Computed values

With r2SCAN, we obtain for phosphorus solute at the Σ3[1-10](112) symmetrical tilt grain boundary in body-centered cubic tungsten (one solute per 0.74 nm² of GB, occupying the most loosely packed W site) (remark: this method missed its lab check) a solute binding energy relative to a substitutional site in bulk W, negative if bound of -0.19 eV.